DFT results

La3Au2Zn (P4/mmm); r2SCAN; ħω_p: 4.34 eV; rms electron group velocity at EF: 5.03 ×10⁵ m/s; interconnect figure of merit ρλ: 15.0 ×10⁻¹⁶ Ω m²; minimum unscreened plasma frequency: 3.70 eV; maximum plasma energy ħω_p: 4.63 eV; resistivity scaling figure of merit ρλ for the best axis: 13.6 ×10⁻¹⁶ Ω m²
Hf3Ni2Cu3 (P-62m, #189); r2SCAN; ħω_p: 3.72 eV; rms electron group velocity at EF: 3.67 ×10⁵ m/s; interconnect figure of merit ρλ: 14.7 ×10⁻¹⁶ Ω m²; minimum unscreened plasma frequency: 2.86 eV; maximum plasma energy ħω_p: 5.00 eV; resistivity scaling figure of merit ρλ for the best axis: 9.09 ×10⁻¹⁶ Ω m²
Hf3TiAs2P2 (P3m1, #156); r2SCAN; ħω_p: 2.76 eV; rms electron group velocity at EF: 4.35 ×10⁵ m/s; interconnect figure of merit ρλ: 30.8 ×10⁻¹⁶ Ω m²; minimum unscreened plasma frequency: 2.03 eV; maximum plasma energy ħω_p: 3.06 eV; resistivity scaling figure of merit ρλ for the best axis: 25.7 ×10⁻¹⁶ Ω m²
HfZrCTe (P-6m2, #187); r2SCAN; ħω_p: 3.30 eV; rms electron group velocity at EF: 6.30 ×10⁵ m/s; interconnect figure of merit ρλ: 29.3 ×10⁻¹⁶ Ω m²; minimum unscreened plasma frequency: 2.69 eV; maximum plasma energy ħω_p: 3.57 eV; resistivity scaling figure of merit ρλ for the best axis: 24.7 ×10⁻¹⁶ Ω m²
ScTiIr (P-62m, #189); r2SCAN; ħω_p: 2.38 eV; rms electron group velocity at EF: 1.75 ×10⁵ m/s; interconnect figure of merit ρλ: 17.8 ×10⁻¹⁶ Ω m²; minimum unscreened plasma frequency: 1.89 eV; maximum plasma energy ħω_p: 3.14 eV; resistivity scaling figure of merit ρλ for the best axis: 11.5 ×10⁻¹⁶ Ω m²
Co5Pt4 (I4/mmm, #139); r2SCAN; ħω_p: 5.26 eV; rms electron group velocity at EF: 5.27 ×10⁵ m/s; interconnect figure of merit ρλ: 11.5 ×10⁻¹⁶ Ω m²; minimum unscreened plasma frequency: 5.25 eV; maximum plasma energy ħω_p: 5.27 eV; resistivity scaling figure of merit ρλ for the best axis: 9.97 ×10⁻¹⁶ Ω m²
Ta5Nb2W (Pbam, #55); r2SCAN; ħω_p: 3.70 eV; rms electron group velocity at EF: 3.10 ×10⁵ m/s; interconnect figure of merit ρλ: 12.5 ×10⁻¹⁶ Ω m²; minimum unscreened plasma frequency: 3.53 eV; maximum plasma energy ħω_p: 3.85 eV; resistivity scaling figure of merit ρλ for the best axis: 11.4 ×10⁻¹⁶ Ω m²
La3Zn4Sn2 (C2/m); r2SCAN; ħω_p: 2.05 eV; rms electron group velocity at EF: 3.13 ×10⁵ m/s; interconnect figure of merit ρλ: 38.7 ×10⁻¹⁶ Ω m²; minimum unscreened plasma frequency: 1.50 eV; maximum plasma energy ħω_p: 2.45 eV; resistivity scaling figure of merit ρλ for the best axis: 27.9 ×10⁻¹⁶ Ω m²